First-principles data

| Crystal | System | Functional | Remark | E_B(O 1s) (adsorbate-free surface E_vac = 0, calibrated to one experimental line) [eV] | O 1s CLS relative to the substrate component [eV] | O 1s initial-state shift vs. the substrate line [eV] | O 1s core-level shift from the substrate line (final-state part only) [eV] |
|---|---|---|---|---|---|---|---|
| monoclinic ZrO2(001) hydroxylated to 7.5 bridged OH groups/nm² | surface O atom (bonded to 2 Zr, and to Hf of the adsorbate; 0.8 Å below the adsorbate-free surface's top heavy atom; one of 2 alike) beside the adsorbed product of the step O-HfCl3* + H2O → O-HfCl2(OH)* + HCl (earlier: HfCl4 binds at O-H and loses Cl as HCl), coverage = 0.93/nm2 | r2SCAN ΔSCF on r2SCAN+rVV10 geometries | its lab check passed, but had no case like this; the product may have lower forms | 534.88 | -0.14 | -0.30 | 0.16 |
| hydroxylated monoclinic HfO2(001), with 7.6 bridging OH per nm² | surface O atom (bonded to 2 Hf, and to Al of the adsorbate; 0.2 Å below the adsorbate-free surface's top heavy atom) beside intact adsorbed AlCl3, coverage 0.95 per nm² | r2SCAN ΔSCF on r2SCAN+rVV10 geometries | its lab check passed, but had no case like this; at best metastable, as a reacted form is lower | 535.74 | 0.44 | -0.02 | 0.46 |